Calculated properties

- wurtzite GaN [P63mc], Si on Ga's site next to Zn on Ga's site, charge 0, C1 symmetry, local vibrational mode: the 5th highest of 8, mostly of atoms other than the defect's Si, in a phonon gap: DFT (r2SCAN) (remark: its lab check passed, but had no case like this) harmonic vibrational frequency 491 cm⁻¹, harmonic LVM frequency ω with ³⁰Si instead of ²⁸Si as the defect Si atom 491 cm⁻¹, harmonic wavenumber after ¹⁴N → ¹⁵N isotope substitution at an N site 1.74 Å from the defect Si atom 482 cm⁻¹
- inward migration of atomic fluorine at the (110) surface of rhodium, 1.6 F atoms/nm², from the lowest-energy site within 2.15 Å below the surface to the lowest-energy site at a depth of 2.15–4.3 Å: r2SCAN+rVV10 + harmonic transition-state theory on rescaled rev-vdW-DF2 geometries and vibrations (remark: not checked against measurements; a host atom moved far off its site) log₁₀[k(200 °C)/s⁻¹] -1.8, log₁₀[k(300 °C)/s⁻¹] 0.7, log₁₀[k(400 °C)/s⁻¹] 2.4
- gas-phase reaction WF6 + SiCl(OSiH3)3 → WClF5 + SiF(OSiH3)3, second reactant: a molecular model of a chloride; surface modeled: silica: ωB97M-V//ωB97X-D3(BJ) (remark: not checked against measurements) Gibbs free energy change for the reaction at 100 °C and 1 bar -10.8 kJ/mol, Gibbs free energy change for the reaction at 200 °C and 1 bar -11.9 kJ/mol, Gibbs free energy change for the reaction at 300 °C and 1 bar -13.1 kJ/mol, Gibbs free energy change for the reaction at 400 °C and 1 bar -14.3 kJ/mol
- transition state for the abstraction channel leading to CrO2Cl + CH3Cl in the gas-phase reaction of CrO2Cl2 with CH3, doublet pathway: ωB97X-D3(BJ) magnitude of the imaginary vibrational frequency 358 cm⁻¹, total Hirshfeld charge of the reactant 1 fragment -0.07 e, net spin population on the first reactant fragment 0.19
- amorphous In-Ga-Zn-O (In:Ga:Zn = 3:2:1), O atom (neighbours Ga at 1.88 Å (which has 5 O), Zn at 1.98 Å (4 O), In at 2.12 Å (6 O), Ga at 2.22 Å (5 O)), pristine structure from quench run 4: r2SCAN ΔSCF (remark: not checked against measurements; a learned potential made the glass) ΔBE(O 1s) relative to the O mean in the defect-free film -0.02 eV
- gas-phase protolysis MoH(CH3O)Cp2 + CH3OH → Mo(CH3O)2Cp2 + H2: ωB97M-V//ωB97X-D3(BJ) (remark: this method missed its lab check on transition metals' reaction enthalpies) enthalpy change from reactants to products at 298 K 19.4 kJ/mol, Gibbs free energy change for the reaction at 100 °C and 1 bar 39.9 kJ/mol, Gibbs free energy change for the reaction at 200 °C and 1 bar 45.0 kJ/mol, Gibbs free energy change for the reaction at 300 °C and 1 bar 49.7 kJ/mol, Gibbs free energy change for the reaction at 400 °C and 1 bar 54.1 kJ/mol
- reaction Ru(acac)2(CO)2* → Ru(acac)2(CO)* + CO* on Al-terminated RuAl(100) precovered with 1.9 acac per nm², 1.61 nm² cell, acac: acetylacetonate: harmonic transition-state theory on optB88-vdW//rev-vdW-DF2 (remark: the same calculation in rev-vdW-DF2 missed its lab check on clean surfaces' barriers; an adsorbed state may be short-lived; may be too fast, as any rise to the separated fragments isn't counted) base-10 logarithm of the forward reaction rate constant in s⁻¹ at 200 °C -0.4, base-10 logarithm of the forward reaction rate constant in s⁻¹ at 300 °C 1.8, base-10 logarithm of the forward reaction rate constant in s⁻¹ at 400 °C 3.5
- Si, platinum substitutional next to a bismuth substitutional, charge-state-specific ground-state geometry: DFT (r2SCAN) (remark: the spin is unsure) lowest eigenvalue of the elastic dipole tensor in charge state +1, with the Fermi level at the VBM (positive for lattice expansion) 3.4 eV, intermediate principal value of the force dipole tensor (elastic dipole, positive for dilation of the crystal) in the +1 charge state, EF at the valence band top 3.4 eV, maximum principal elastic dipole, charge +1, EF − E_VBM = 0 (positive for expansion) 20.2 eV